{"compound": "GeSi5", "space_group": "I-4m2, No. 119", "method": "RPBE", "theoretical largest gap near EF [eV]": 0.617, "theoretical occupied-unoccupied gap [eV]": 0.617}
{"compound": "Hf2TiS6", "system": "neutral Hf_{Ti} in a sheet, 36-site supercell", "method": "revPBE", "theoretical largest gap near EF [eV]": 0.747, "theoretical occupied-unoccupied gap [eV]": 0.747}